{"formula": "Ba2Os2O7", "sg": "Fd-3m", "xc": "DFT-r2SCAN", "N(E) within ~0.4 eV of E_F [states/eV per atom]": 0.713}
{"formula": "As5Bi2Ga6In", "sg": "Imm2", "xc": "vdW-DF-cx", "N(E) within ~0.4 eV of E_F [states/eV per atom]": 0.078}
{"formula": "C2HfTa3", "sg": "C2/m", "xc": "SCAN", "N(E) within ~0.4 eV of E_F [states/eV per atom]": 0.466}
{"formula": "HfPt6Ag", "sg": "Cmmm", "case": "P4/mmm order", "xc": "DFT-PBEsol", "N(E) within ~0.4 eV of E_F [states/eV per atom]": 0.777}
{"formula": "BaRhSi", "sg": "P2_13", "case": "-1% biaxial strain parallel to (110)", "xc": "DFT (LDA)", "N(E) within ~0.4 eV of E_F [states/eV per atom]": 0.706}
{"formula": "Sc6Bi2SbTe3", "sg": "C2/m", "xc": "DFT-HSE06", "N(E) within ~0.4 eV of E_F [states/eV per atom]": 0.450}
{"formula": "GeRu2Si", "sg": "P3m1", "xc": "DFT-r2SCAN", "remark": "doubtful", "N(E) within ~0.4 eV of E_F [states/eV per atom]": 0.196}
{"formula": "CsCuSe3U", "sg": "Cmcm", "case": "+1.5% biaxial strain parallel to (100)", "xc": "DFT (LDA)", "N(E) within ~0.4 eV of E_F [states/eV per atom]": 1.094, "spin polarisation near the Fermi level [%]": 97.23, "max. atomic spin moment m_s [μB]": 1.849, "ΔE vs. the undeformed cell [meV atom⁻¹]": 3.282, "mean in-plane normal stress in the tension-positive convention [GPa]": 1.250}
{"formula": "La3Ni2Sn7", "sg": "Cmmm", "xc": "WC", "N(E) within ~0.4 eV of E_F [states/eV per atom]": 0.413}
{"formula": "Au7Ca2LuP3", "sg": "I-4m2", "xc": "DFT-HSE06", "N(E) within ~0.4 eV of E_F [states/eV per atom]": 0.298}
{"formula": "AlC2HfNb2", "sg": "P6_3/mmc", "xc": "DFT-r2SCAN", "N(E) within ~0.4 eV of E_F [states/eV per atom]": 0.283}
{"formula": "Al5NbPtRu5", "sg": "I-4m2", "xc": "MS0", "N(E) within ~0.4 eV of E_F [states/eV per atom]": 0.366}